Calculations on a neutral Sn-on-Si antisite (site 1 of 2) in SnGe9Si2 (space group P3m1) (36-atom cell, from the pure elements) with PBEsol yield an E_form of 0.00 eV.